DFT results

Compound & Case & Method & Remark & Total energy relative to the ferroelectric orthorhombic (Pca2_1) film [meV per formula unit] \\
\hline
antipolar orthorhombic (Pbca) Hf$_{0.5}$Zr$_{0.5}$O$_{2}$ doped with 3.12 cat.% Sr, charge-compensated by oxygen vacancies on 1.56% of the O sites & epitaxial constraint: polar phase (001), biaxial strain 0%, orientation of lowest energy for this phase, 1 SQS, Zr$_{16}$Hf$_{15}$SrO$_{63}$ & HSE06 on r2SCAN+rVV10 geometries & not checked against measurements & -11.0 \\
P21/c ZrO$_{2}$ with 6.25% of the cations replaced by Mg, charge-balanced by O vacancies at 3.12% site concentration & epitaxial constraint: polar phase (001), biaxial strain +2%, orientation of lowest energy for this phase, 1 SQS, Zr$_{30}$Mg$_{2}$O$_{62}$ & HSE06 on r2SCAN+rVV10 geometries & not checked against measurements & -97.4 \\